Hf(CH3OH)(MeCp)2(NH) adsorbed on Hf/N-terminated HfN(100); r²SCAN+rVV10//rev-vdW-DF2 (remark: the same calculation in rev-vdW-DF2 missed its lab check; a pose with a barely broken bond is lower; some starts fell apart, so it may be short-lived); formation energy (against Hf(s), CH4(g), H2O(g), NH3(g) and H2(g)) 10.06 eV
otherwise H-covered Si(001)-2×1, reaction C3H7* → H* + C3H6(g) (β-hydride elimination; the group's β H atom goes to the Si atom that bore the alkyl) at the two atoms of one dimer (Si-C3H7 and Si-H), 2.36 nm² cell; r²SCAN+rVV10 (remark: its k-points omit Γ, so the gap may be too wide); lowest unoccupied level of the slab (after the step, with any gaseous product gone, relative to vacuum) -3.40 eV
amorphous InGaO_x (In/Ga = 3/1), O atom (bonded to 2 In and 1 Ga; 2.87 Å from the defect) at an O vacancy holding two H (charge +2; as one H on metal and a hydroxyl; the missing O was bonded to 3 In and 1 Ga; nearest metals Ga at 2.0 Å, In at 2.1 Å, In at 2.2 Å, In at 2.4 Å and In at 3.6 Å); HSE06 on r²SCAN geometries (remark: such values missed their lab check; a learned potential made the glass); quadrupole coupling C_Q of ¹⁷O 6.59 MHz
bare bixbyite-type In2O3(111), ligand transfer O* + CF4 → O-CF3* + F*, which hands F to a top In atom (originally bonded to 5 O), 1.78 nm² cell; r²SCAN+rVV10 (remark: the ligand ends on another atom); F-In distance in the product between the atoms that were meant to bond 3.68 Å; length of the new C-O bond in the product 1.33 Å
Si2N2O film on the Si(001) substrate, O atom (bonded to 2 Si at 1.65 to 1.66 Å with an angle of 131°; 0.7 Å from the defect's centre; 3.3 Å into the amorphous Si2N2O from the interface) at an N vacancy (charge 0; spin moment 1 μB; 2.7 Å into the amorphous Si2N2O from the interface) in a stack; PBEsol ΔSCF on HSE06 geometries (remark: atoms' shifts narrowly missed their lab check; one small model of the interface; atoms move off their sites); initial-state part of the O 1s shift (relative to the mean line inside the amorphous Si2N2O without the defect) 0.41 eV; final-state (screening) part of the O 1s shift (relative to the mean line inside the amorphous Si2N2O without the defect) -0.38 eV
a-InGaZnO4 (6.9 OH/nm²), surface Zn atom (bonded to 3 O, and to N of the adsorbate; 1.0 Å below the adsorbate-free surface's top heavy atom) beside intact adsorbed (3-dimethylaminopropyl)dimethylindium, coverage 0.86 per nm²; r²SCAN ΔSCF on r²SCAN+rVV10 geometries (remark: its lab check passed, but had no case like this; one small patch, and a learned potential made the glass; the surface is metastable, as it has a lower form; partly dissociated, with a bond stretched by over 18%; its calibration, in a metal, may not carry over; a bond of the surface opens); core-level Zn 2p3/2 binding energy (from the vacuum level of the adsorbate-free surface, calibrated to one measured line) 1026.04 eV
a-SiO2 with 4.1 OH/nm², etch step (*O)3Si(OH) + HF(g) + NH3(g) → (*O)2SiF(OH) + *OH + NH3(g) (HF breaking the Si-O back bond, with NH3 as the proton's relay), at a site where one Si atom starts bonded to O at 1.59, O at 1.61, O at 1.64, O at 1.65 Å, 1.45 nm² cell; r²SCAN+rVV10 (remark: one patch of a glass that a learned potential made; one site of one small amorphous model; the surface is metastable, as it has a lower form); zero-point correction to the activation barrier (from the adsorbed state) -0.01 eV; zero-point correction to the transition-state energy (relative to the separated reactants) 0.15 eV; zero-point correction to the reaction energy (from the separated reactants to the separated products) 0.07 eV
added Ga atom in a-W64B20N16, relaxed from the largest voids, mean over sites; PBEsol on r²SCAN geometries (remark: not checked against measurements; a learned potential made the glass; the glass settled further at some sites); solution energy (against bulk Ga) 0.38 eV
gaseous Co(CF3)(CO)4, name: tetracarbonyl(trifluoromethyl)cobalt; ωB97X-D3(BJ); shortest Co-C distance (center to ligand) 1.827 Å; longest Co-C distance (center to ligand) 1.965 Å; smallest C-Co-C angle 87 degrees; largest C-Co-C angle 180 degrees
Al(C2H5)3 on Al/Rh-terminated RhAl(110) with 5.9 preadsorbed Cl atoms/nm², 1.01 nm² cell; r²SCAN+rVV10//rev-vdW-DF2 (remark: the same calculation in rev-vdW-DF2 missed its lab check on clean surfaces; the layer rearranges into a higher form than its reference, and a lower one may exist; it may split as it lands; it binds differently on the clean surface); change in adsorption energy from the clean surface (positive if weaker) 0.77 eV
Hf0.75Zr0.25O2:Si (Pca2₁, Si on 6.25% of cation sites), stress-free, one quasi-random Hf23Zr7Si2O64 cell, single domain, axis 1 the long one and 3 along the polarization as counted from fluorite; r²SCAN+rVV10 (remark: not checked against measurements); piezoelectric constant d33,f of a clamped film (along c) -5.59 pm/V
ruthenium monosilicide (space group No. 221), vacancy-mediated Ir diffusion, on Ru's site, paired with a vacancy of Ru, rich limits set by the pure elements or spontaneous vacancies, ignoring other compounds; PBEsol on r²SCAN geometries (remark: the same calculation in r2SCAN missed its lab check; an upper bound; diffusion in real samples may be far faster); activation energy of diffusion with equilibrium vacancies (Ru-rich) 5.39 eV; activation energy of diffusion with equilibrium vacancies (Si-rich) 4.47 eV
ZnTe (space group F-43m), interstitial Fe; DD-RSH-CAM (remark: a lower state may be missing; this method missed its lab check on levels); emission width at 300 K (electron capture at charge +2) 0.24 eV
the gas-phase protolysis Cu(dmap)2 + HN(CH3)2 → Cu(N(CH3)2)(dmap) + Hdmap, Hdmap: 1-dimethylamino-2-propanol, dmap: 1-dimethylamino-2-propoxide; transition-state theory with Eckart tunneling on ωB97M-V//ωB97X-D3(BJ) (remark: this method missed its lab check on rates); log10 of the reaction probability per collision (100 °C, high-pressure limit) -12.3; log10 of the reaction probability per collision (200 °C, high-pressure limit) -10.9; log10 of the reaction probability per collision (300 °C, high-pressure limit) -10.0; log10 of the reaction probability per collision (400 °C, high-pressure limit) -9.4
α-quartz germania (space group No. 152), P replacing Ge next to Y replacing Ge, charge 0, C1 symmetry, local vibrational mode: the 6th highest of 9, in a phonon gap; r2SCAN meta-GGA; share of the mode's kinetic energy (on an O 1.56 Å from the defect's P, the higher in share of 2 such) 0.35; share of the mode's kinetic energy (on the defect's P) 0.24; share of the mode's kinetic energy (on an O 1.54 Å from the defect's P) 0.17; share of the mode's kinetic energy (on a nearby Ge) 0.08; share of the mode's kinetic energy (on an O 1.56 Å from the defect's P, the lower in share of 2 such) 0.07; share of the mode's kinetic energy (on an O 1.49 Å from the defect's P) 0.04
reaction Co(tmeda)Cl2* → Co(tmeda)Cl* + Cl* on Si-terminated CoSi2(111) precovered with 8.1 Cl per nm², 1.49 nm² cell, tmeda: tetramethylethylenediamine; RPBE//rev-vdW-DF2 (remark: the barrier may be far too high, as the path may not begin at the reactant's lowest pose; the surface itself rearranges; only an estimate, as no saddle converged); energy of the transition state relative to the gas-phase reactant 2.29 eV